Compound	System	Functional	Remark	Result
free-standing ZrO<sub>2</sub> slab (parent phase: antipolar orthorhombic Pbca, orientation: (100), cation layers: 6)	indexed on a 10.1 × 5.3 × 5.1 Å cell, with 1 H2O taken up on each face per 27 Å² cell	one-shot HSE06 on r2SCAN+rVV10 orbitals and geometries	not checked against measurements; sensitive to the arrangement of H; the k-mesh can miss a band edge	ionisation energy (mean of both faces) 7.63 eV; electron affinity (mean of both faces) 2.11 eV; calculated band gap (counting any surface states) 5.52 eV
unsupported 8-cation-layer HfO<sub>2</sub> (112) slab cleaved from the tetragonal P42/nmc phase	indexed on a 3.6 × 3.6 × 5.2 Å cell, with 1 × (3 O replaced by 2 N) on each face per 36 Å² cell	r2SCAN+rVV10	not checked against measurements; the film left that phase as it relaxed, and what it became depends on the search; the k-mesh can miss a band edge	ionisation energy (face with the higher vacuum level) 5.50 eV; ionisation energy (face with the lower vacuum level) 5.47 eV; electron affinity (face with the higher vacuum level) 1.40 eV; electron affinity (face with the lower vacuum level) 1.37 eV; calculated band gap (counting any surface states) 4.10 eV
freestanding (110)-oriented monoclinic Hf<sub>0.5</sub>Zr<sub>0.5</sub>O<sub>2</sub> (P21/c) thin film with a thickness of 8 cation layers	Hf and Zr in alternate planes, at -1.5% biaxial strain, bare	one-shot HSE06 on r2SCAN+rVV10 orbitals and geometries	not checked against measurements; the k-mesh can miss a band edge	ionisation energy (face with the higher vacuum level) 6.66 eV; ionisation energy (face with the lower vacuum level) 6.61 eV; electron affinity (face with the higher vacuum level) 1.47 eV; electron affinity (face with the lower vacuum level) 1.42 eV; calculated band gap (counting any surface states) 5.19 eV